NbP₂S₈ [P4̄n2, #118], at a temperature of 300 K by r2SCAN meta-GGA => lattice thermal conductivity 1.8 W/m·K, phonon thermal conductivity of the isotopically pure crystal 1.8 W/m·K, lattice thermal conductivity at a crystallite size of 100 nm 1.2 W/m·K, lattice heat diffusivity 1.3 mm²/s, CV per unit volume 1.36 MJ/(m³ K), heat-capacity-weighted anharmonic linewidth (% of frequency) 1.2